{"formula": "P on Nb's site in amorphous NbN", "case": "mean over sites", "xc": "RPBE on r²SCAN geometries", "remark": "not checked against measurements; a learned potential made the glass; some hops don't start from their lowest state; sites were chosen for an easy hop of the host's atom", "jump barrier into an adjacent niobium vacancy [eV]": 0.86}
{"formula": "Au at an Nb site in a-NbN", "case": "avg. over sites", "xc": "RPBE on r²SCAN geometries", "remark": "not checked against measurements; a learned potential made the glass; only 1 site gave a value; sites were chosen for an easy hop of the host's atom", "jump barrier into an adjacent niobium vacancy [eV]": 0.23}